At the HSE06+D3 level, AgPO2 (Pm) shows a mean nearest-neighbour (NN) distance of silver for a coordination number of 2 of 2.231 Å.
At the PBEsol level, Li2AgAuP4 (P1) (2 + 2 superlattice) shows a mean nearest-neighbour (NN) distance of silver for a coordination number of 2 of 2.422 Å.
According to HSE06+D3, CuAgC4N6 (Amm2) (superlattice, 2/2 stacking) has a mean nearest-neighbour (NN) distance of silver for a coordination number of 2 of 2.036 Å.
According to HSE06, Rb2K2AgAuP2 (C2) (superlattice, 1/1 stacking) has a mean nearest-neighbour (NN) distance of silver for a coordination number of 2 of 2.451 Å and a mean nearest-neighbour (NN) distance of gold for a coordination number of 2 of 2.406 Å.